crystal	symmetry	system	functional	result
Y3PbN	Pm-3m	-	r²SCAN	total magnetic moment per atom 0.0 Bohr magnetons per atom
RbGaO2	Cmce, no. 64	without spin polarization	r²SCAN	D_calc 4.45 g/cm3; E_coh per atom 4.31 eV per atom